Simulation summary

Crystal & Space group & System & Method & Result \\
\hline
CCr$_{2}$PtW & P4/mmm & lattice parameters set to WCr$_{2}$PtN values & LDA & net magnetic moment μ 0.0 μ_B/atom \\
C$_{6}$Cl$_{2}$FN$_{3}$O$_{6}$ & C2 & at 1.5 GPa & r²SCAN+D3(BJ) & volume per atom 13 Å^3/atom \\
ordered Ga$_{0.2}$Al$_{0.8}$As$_{0.4}$Sb$_{0.6}$ & I$\bar{4}$m2 & - & r²SCAN+D4 & theoretical band gap E$_{g}$ 1.2 eV \\
Ba$_{2}$HfSe$_{4}$ & I4/mmm & - & r²SCAN & mass per unit volume 5.858 g/cm³; mean nearest-neighbour (NN) spacing 2.785 Å; length of lattice vector a 5.153 Å; c 16.42 Å; average distance from the Hf site to its 6 nearest neighbors 2.613 Å \\
Y2CuAgSe4 & Pm & - & r²SCAN & enthalpy of formation -1.4 eV atom⁻¹ \\
1T-NbS$_{2}$ & - & - & r²SCAN+D3(BJ) & density of states within about 0.2 eV of the Fermi energy 0.597 states/eV per atom; average v$_{F}$ 4.539 10⁵ m/s \\
C$_{26}$H$_{12}$Cl$_{4}$GaS$_{14}$ & P2$_{1}$/m & - & HSE12s & theoretical band gap E$_{g}$ 0.0 eV \\
Ag$_{2}$C$_{2}$CdO$_{6}$ & P$\bar{3}$ & - & r²SCAN & m$_{e}$* 0.53 m0 \\